Calculated properties

1. BaWN3 in #12: HSE06 calculated E_g 2.0 eV